crystal; symmetry; case; theory; remark; result; experiment
Hf3CdHg2Ga6; C2/m; at 12 GPa; PBEsol; -; mean atomic volume 16.2 Å^3/atom; -
ordered Ta0.5Nb0.5W0.5Mo0.5; Cmmm, no. 65; -; r2SCAN; -; "volumetric mass density 13.71 g/cm³; mean NN distance 2.789 Å"; Ta0.5Nb0.5W0.5Mo0.5 (bcc, Im-3m): density = 13.75 g/cm³ (as-cast, near-equiatomic)
RbCaSbBr6; P-31m, no. 162; -; PBEsol; -; "reciprocal of the direction-averaged inverse hole effective mass 1.726 mₑ; energy difference ΔE with respect to the P312 ordered configuration 60.15 meV per atom"; -
Mg2LaBiO6; R3, no. 146; 50% unlike-species pairs, R3 ordering; HSE06; -; mean atomic volume 12.7 Å^3/atom; -
B2Al3N4P; I-4m2; -; PET-OMAD-S (machine-learned potential); -; ΔE_f -0.98 eV per atom; -
ordered Sn0.1875Ge0.4375Si0.375; R3m, no. 160; -; PBEsol; -; calculated energy gap 0.00 eV; -
RhCo2; Fd-3m, no. 227; -; RPA@PBEsol; doubtful: it includes the strain energy of another functional's geometry; ΔE_f 0.01 eV per atom; -
Sn2PSe2; R-3m, no. 166; +1.6% [11-20] uniaxial strain, lateral dimensions fixed; r2SCAN+D3(BJ); -; "mean NN distance 2.718 Å; shortest Sn–X distance (X in the first shell) 2.709 Å; first-shell Sn bond distance (max.) 2.776 Å"; -